We ran GGA-PBEsol on the AgNO<sub>3</sub>(0 0 1) surface [P2<sub>1</sub>2<sub>1</sub>2, #18] (t<sub>film</sub> = 15.3 Å) and found that its surface energy is 0.21 J m⁻².

We ran r2SCAN meta-GGA on the (10-10) surface of HgPo [P3121] (5.3 Å film) and found that its surface energy is 0.31 J m⁻².

We ran r2SCAN+D3(BJ)-ATM on the RbKSc<sub>2</sub>As<sub>2</sub>O(1 0 0) surface [I4mm, #107] (t<sub>film</sub> = 6.5 Å) (remark: doubtful: it includes the strain energy of another functional's geometry) and found that its surface energy is 1.08 J m⁻².

We ran PET-OMat-S (machine-learned potential) on the (110) surface of Hf2RhAu3 [P4mm] (9.8 Å film) and found that its surface energy is 1.33 J m⁻².

We ran GGA-PBEsol on the RuPt<sub>4</sub>Pd<sub>3</sub>(1 0 0) surface [I4/mmm, #139] (t<sub>film</sub> = 5.8 Å) and found that its surface energy is 2.31 J m⁻².

We ran r2SCAN meta-GGA on the Hf<sub>2</sub>Se<sub>3</sub>(1 0 0) surface [P2<sub>1</sub>/m, #11] (t<sub>film</sub> = 12.7 Å) and found that its surface energy is 0.70 J m⁻².

When the WCo<sub>2</sub>Al(1 1 0) surface [P4/mmm, #123] (t<sub>film</sub> = 3.8 Å) is calculated with SOGGA (remark: doubtful: it includes the strain energy of another functional's geometry), the surface energy is 3.13 J m⁻².

When the (001) surface of RbInPo [Cmcm] (8.3 Å film) is calculated with GGA-PBEsol, the surface energy is 0.29 J m⁻².

We ran PET-MAD-S 1.6 (machine-learned potential) on the (110) surface of Ba2IrAuGe [P4/nmm] (8.7 Å film) and found that its surface energy is 0.62 J m⁻².

We ran r2SCAN meta-GGA on the Ag<sub>2</sub>Al(0 0 1) surface [C2/c, #15] (t<sub>film</sub> = 9.2 Å) and found that its surface energy is 0.89 J m⁻².

We ran r2SCAN meta-GGA on the PbHfO<sub>3</sub>(11-20) surface [R-3, #148] (t<sub>film</sub> = 11.3 Å) and found that its surface energy is 0.82 J m⁻².

We ran MS-B86bl on the RhPdAs(1 0 0) surface [P4/nmm, #129] (t<sub>film</sub> = 9.6 Å) (remark: doubtful: it includes the strain energy of another functional's geometry) and found that its surface energy is 1.30 J m⁻².

When the (100) surface of TiNbSi4 [C2/m] (13.6 Å film) is calculated with r2SCAN meta-GGA, the surface energy is 1.64 J m⁻².

We ran HSE06 hybrid DFT on the ScSnO<sub>2</sub>(11-20) surface [R-3m, #166] (t<sub>film</sub> = 9.6 Å) (remark: doubtful: it includes the strain energy of another functional's geometry) and found that its surface energy is 1.03 J m⁻².

We ran HSE06 hybrid DFT on the (101) surface of Ca4PtAu [P4/mmm] (16.2 Å film) (remark: doubtful: it includes the strain energy of another functional's geometry) and found that its surface energy is 0.44 J m⁻².

We ran optB88-vdW on the Ag<sub>2</sub>In<sub>5</sub>Sn(0 1 0) surface [Cm, #8] (t<sub>film</sub> = 4.8 Å) (remark: doubtful: it includes the strain energy of another functional's geometry) and found that its surface energy is 0.49 J m⁻².